Calculated properties

Pt7Ag2 (P-31m), (0001) surface, 13.8 Å film | DFT-HSE06 | computed band-gap energy: 0.00 eV
(010)-oriented Tl₂Li₃Br₅ surface (C2/m, no. 12), 6.3 Å film | DFT-HSE06 | computed band-gap energy: 4.12 eV